Computed values

monoclinic HfO2 (P21/c), W on Hf's site, charge +1, spin 1/2, about C1 symmetry by HSE06 hybrid DFT -> total net spin on hafnium atoms 0.03 electrons, total net spin on oxygen atoms 0.20 electrons, total net spin on tungsten atoms 0.76 electrons